Simulation summary

Hf$_3$Si$_3$P$_8$ (space group C2, #5) by DFT (PBEsol) => calculated electronic band gap 0.0 eV
LaYN$_2$ (space group C2/m, #12), shear strain of +1.5% between the [010] and [001] directions by DFT (PBE) => calculated electronic band gap 0.2 eV
InSb-I, biaxially strained by -2% in the (111) plane by HSE06 hybrid DFT => calculated electronic band gap 0.0 eV; vs lab value: unstrained InSb (cubic, F-43m): band gap 0.18 eV (300 K)
ScGaO$_3$ (space group P6$_3$/mmc, #194), uniaxial [0001] strain of +2% by DFT (PBE) => calculated electronic band gap 2.5 eV